Simulation summary

Q: What does r²SCAN give for Ga₃Rh₄Hf (space group P4/mmm)?
A: The density of states at the Fermi level is 0.35 per eV per atom.

Task: estimate the r²SCAN result for Mg7Si8O22(O2) (space group C2/m).
Answer: K0 93 GPa

Task: estimate the r²SCAN result for CeCaRb₂O₄ (space group P2/m).
Answer: DOS effective mass md* of the conduction band 22 m0, effective density of states for electrons at T = 300 K 2.5e+21 per cm³, energy distance from the lowest conduction band to the next 0.12 eV, hole mass 2.1 m0, hole DOS effective mass 2.7 m0 and VB effective density of states at 300 K 1.1e+20 per cm³

Q: What does r²SCAN give for Pd₂LuSi₂ (space group I4/mmm)?
A: The intensity reflection coefficient at 450 nm is 44 %, the intensity reflection coefficient at 550 nm is 53 %, the intensity reflection coefficient at 633 nm is 59 % and the intensity reflection coefficient at 650 nm is 60 %.

Task: estimate the r2SCAN+rVV10 result for NpPb₂S₄ (space group Pbam).
Answer: energy above the ground-state hull 17 meV per atom, cohesive energy Ec 4.51 eV per atom, mass per unit volume 7.01 g/cm3 and ΔEf with SOC -1.085 eV per atom

Q: What does r²SCAN give for AlNi₃Ca₂P₄ (space group P4̄m2)?
A: The CIELAB lightness is 67, the CIELAB a* is 2, the CIELAB yellow-blue coordinate b* is -4 and the chroma (C*ab) is 5.

Task: estimate the r²SCAN result for GaMnNbC (space group P3̄m1).
Answer: normalized volume derivative of the magnetic moment, (V/M)(dM/dV) 1.05 and incompressibility K 165 GPa

Q: What does r²SCAN give for NaMgF3 (space group Cmcm)?
A: The Vzz(Na) is -0.33 ×10²¹ V/m², the electric field gradient asymmetry η at the sodium nucleus is 0.45, the Na quadrupolar coupling constant CQ (absolute value) is 0.826 MHz, the position of the highest-frequency peak in the sodium NQR spectrum is 0.427 MHz, the Vzz(Mg) is 0.79 ×10²¹ V/m² and the electric field gradient asymmetry η at the magnesium nucleus is 0.43.